[DFT (LDA)] BaS3Zr in #167 (remark: doubtful: it includes the strain energy of another functional's geometry): formation energy = -1.99 eV/atom
[WC] C2GeSnTi4 in #187 (remark: doubtful: it includes the strain energy of another functional's geometry): formation energy = -0.87 eV/atom
[DFT-PBEsol] B3CMn8 in #89: formation energy = -0.36 eV/atom
[DFT-PBEsol] AlAs2Ga2InSb2 in #6: formation energy = -0.18 eV/atom
[r2SCAN+SOC] WRu2Cu in Ama2: formation energy = 0.10 eV/atom
[SCAN+rVV10] SSnTe7Zr3 in #156: formation energy = -0.83 eV/atom
[r2SCAN+rVV10] IrN2SnSr2 in #47: formation energy = -0.63 eV/atom
[DFT-r2SCAN] CdGa4O8Zn in #160: formation energy = -1.86 eV/atom
[DFT-r2SCAN] ZrNiSn in P63mc: formation energy = -0.65 eV/atom
[PET-OMAD-S (machine-learned potential)] In4NP2As in Amm2: formation energy = -0.03 eV/atom
[DFT (LDA)] Nb2BAs in P63/mmc: formation energy = -0.75 eV/atom
[DFT-HSE06] As3Mg2PPbSi in #1: formation energy = -0.32 eV/atom